| Formula | Symmetry | Method | Volume [Å³ per atom] |
|---|---|---|---|
| YNb2Os3 | P4/mmm | r2SCAN meta-GGA | 17.5 |